ZnPbSbF (P4/nmm); DFT-PBEsol; energy of formation: -0.8 eV per atom